| Compound | Symmetry | System | Functional | Result | measured |
|---|---|---|---|---|---|
| cubic calcium scandate | Fd-3m | - | r²SCAN+U | density 3.46 g/cm³; energy above competing phases 25 meV/atom | CaSc2O4 (Pnma): density = 3.89 g/cm³ |
| PaN | Fm-3m | - | Meep, on r²SCAN | wire-grid extinction ratio at 365 nm 10.4 dB; wire-grid transmittance at 365 nm 77 % | - |
| Y2InSn3 | Amm2 | (115) surface | r2SCAN | surface energy 0.9 J/m² | - |
| thoreaulite (Ta2SnO6) | - | - | Boltzmann equation in r²SCAN | share of the lattice thermal conductivity that is tunnelling between modes at 300 K by the Boltzmann equation in r2SCAN 14.46 %; ratio of the best direction's lattice thermal conductivity to the worst's at 300 K by the Boltzmann equation in r2SCAN 1.85; lattice thermal conductivity in its worst direction at 300 K by the Boltzmann equation in r2SCAN 2.44 W/(m K); mean width of the phonons, as a share of their frequency, at 300 K by the Boltzmann equation in r2SCAN 3.08 %; mean lattice thermal conductivity in r2SCAN at 300 K 3.28 W/(m K) | - |
| monoclinic Cu2Sr4O7 | P21/c | temperature: 300, bands: hse06, doping: 20 | Boltzmann transport with scattering in proportion to the density of states (r²SCAN's bands fitted to HSE06's, with spin-orbit coupling) | Seebeck coefficient with 10²⁰ electrons per cm³ at 300 K, with scattering in proportion to the density of states -227 μV/K; Seebeck coefficient with 10²⁰ holes per cm³ at 300 K, with scattering in proportion to the density of states 164 μV/K | - |
| Er2Pt2O7 | Fd-3m | - | r2SCAN | bulk modulus 217 GPa | - |
| corundum-type titanium(III) oxide | - | temperature: 300 | HSE06 | lattice thermal conductivity along c at 300 K by the Boltzmann equation in HSE06 23.66 W/(m K) | thermal conductivity = 4.4 W/(m K) (corundum type, 298 K, lattice part) |
| rhombohedral RuNb4 | R-3m | - | r2SCAN | root-mean-square Fermi velocity 6.51 10⁵ m/s; plasma frequency along a 6.02 eV; plasma frequency along b 6.02 eV; plasma frequency along c 5.46 eV | - |
| orthorhombic CuYBaS3 | Cmcm | - | r²SCAN+rVV10 | density 4.69 g/cm³; energy above competing phases -61 meV/atom; cohesive energy 5.32 eV/atom | - |
| orthorhombic Zn2CdTe3 | Imm2 | - | r2SCAN | density 5.66 g/cm³; energy above competing phases 6 meV/atom; cohesive energy 2.36 eV/atom | - |
| orthorhombic Zn2AgBO4 | Pmn21 | (010)-oriented surface | r2SCAN | ionization potential 5.6 eV | - |
| monoclinic MnNa2GeO4 | Pc | - | HSE06, on the structure from r²SCAN, of the electrons alone, at long wavelengths | birefringence 0.025; refractive index 1.659 | - |